DFT results

Q: What does HSE give for FeLiO2 (Fd-3m)?
A: The formation energy is -1.9 eV atom⁻¹.
As measured, FeLiO2 (cubic, Fm-3m) has a formation enthalpy of -769 kJ/mol, or -1.993 eV/atom (298 K).

Task: estimate the r²SCAN result for WC-type TaC (P-6m2).
Answer: formation energy -0.3 eV atom⁻¹
Experiment gives TaC (NaCl-type, Fm-3m) a formation enthalpy of -140 kJ/mol.

Q: What does r²SCAN give for TaFeBa2O6 (Fm-3m)?
A: The formation energy is -2.9 eV atom⁻¹.

Q: What does r2SCAN+rVV10 give for TlBiF6 (R-3)?
A: The formation energy is -2.1 eV atom⁻¹.

Task: estimate the r²SCAN result for LiK2AsF6 (Fm-3m).
Answer: formation energy -2.7 eV atom⁻¹

Q: What does HSE06+D3 give for vacancy-ordered double perovskite ZrCs2Cl6?
A: The formation energy is -2.3 eV atom⁻¹.
In the lab, ZrCs2Cl6 (Fm-3m) shows a formation enthalpy of -1992 kJ/mol (298 K).

Task: estimate the r2SCAN+rVV10 result for β-SbBr3.
Answer: formation energy -0.7 eV atom⁻¹
In experiments on SbBr3 (phase not stated), the formation enthalpy is -62 kcal/mol, or -0.672 eV/atom (298 K).

Q: What does r²SCAN give for Sn5Nb3Cs2I (P-6m2)?
A: The formation energy is -0.4 eV atom⁻¹.

Q: What does HSE give for NbCu3Se2S2 (Cmm2)?
A: The formation energy is -0.7 eV atom⁻¹.

Q: What does GGA-PBEsol give for IrRuP (F-43m)?
A: The formation energy is -0.4 eV atom⁻¹.

Q: What does r2SCAN+rVV10 give for Ag2BaSb2 (I4/mmm)?
A: The formation energy is -0.6 eV atom⁻¹.

Q: What does r²SCAN give for CoScP (Pnma) (NM calculation)?
A: The formation energy is -1.1 eV atom⁻¹.

Q: What does r²SCAN give for Zn2NCl (Pna2_1)?
A: The formation energy is -0.6 eV atom⁻¹.

Task: estimate the r²SCAN result for Rh5NiHf2 (P4/mmm).
Answer: formation energy -0.7 eV atom⁻¹

Q: What does HSE give for NaLiCu2Te2 (R3m)?
A: The formation energy is -0.6 eV atom⁻¹.

Q: What does HSE give for BeCu2SiSe4 (I-4)?
A: The formation energy is -0.6 eV atom⁻¹.

Q: What does r²SCAN give for InTh2 (I4/mcm)?
A: The formation energy is -0.3 eV atom⁻¹.

Q: What does r²SCAN give for Bi2AgLa (P4/nmm)?
A: The formation energy is -0.7 eV atom⁻¹.

Task: estimate the r²SCAN result for GaRaBO4 (I-4).
Answer: formation energy -2.6 eV atom⁻¹

Q: What does r²SCAN give for La4Bi2O10SSe2 (P1)?
A: The formation energy is -2.5 eV atom⁻¹.

Task: estimate the r²SCAN result for Ni2LuCaP2 (P6_3/mmc).
Answer: formation energy -1.2 eV atom⁻¹

Q: What does r²SCAN give for Sr2Pt2SiP (P-6m2)?
A: The formation energy is -1.1 eV atom⁻¹.

Task: estimate the GGA-PBE result for FeAs2P2 (C2221).
Answer: formation energy -0.2 eV atom⁻¹

Task: estimate the r2SCAN+rVV10 result for RbK2As (Fm-3m).
Answer: formation energy -0.5 eV atom⁻¹

Task: estimate the r²SCAN result for SnLa2Sr (P4/mmm).
Answer: formation energy -0.4 eV atom⁻¹

Q: What does r2SCAN+rVV10 give for HgBr2 (P-3m1)?
A: The formation energy is -0.5 eV atom⁻¹.
Experimentally, HgBr2 (orthorhombic, Cmc21) has a formation enthalpy of -169 kJ/mol.

Q: What does optB86b-vdW give for (NO2)PF6 (Cmmm)?
A: The formation energy is -1.9 eV atom⁻¹.

Task: estimate the r²SCAN result for ordered Sr0.75Ca0.25Tl3 (Im-3m).
Answer: formation energy -0.3 eV atom⁻¹

Task: estimate the r2SCAN+U result for AlCoLi2O4 (C2/m).
Answer: formation energy -2.4 eV atom⁻¹

Q: What does r2SCAN+rVV10 give for defect chalcopyrite Ga2CdSe4 (I-4)?
A: The formation energy is -0.7 eV atom⁻¹.

Q: What does r²SCAN give for Bi2Ni2Na (P-3m1) (NM calculation)?
A: The formation energy is 0.1 eV atom⁻¹.

Q: What does r²SCAN give for V2O5 (C2)?
A: The formation energy is -2.4 eV atom⁻¹.
Experimentally, V2O5 (Pmmn) has a formation enthalpy of -373 kcal/mol, or -2.31 eV/atom (298 K).